DFT results

B2H6 on trimethylsilylated α-cristobalite SiO2(101) (2.4 OSiMe3 and 2.4 OH per nm²), intact molecule, surface coverage 0.61 nm^-2 / r²SCAN+rVV10 (remark: one of several forms of this termination) / shortest nonbonded distance from adsorbate H to surface H: 2.14 Å / largest change in B-H bond length on adsorption: 0.008 Å
HNEtMe adsorbed on Si(100)-(2×1), with one H on each dimer atom, coverage 0.85 per nm², intact / r²SCAN+rVV10 / shortest nonbonded distance from adsorbate H to surface H: 2.24 Å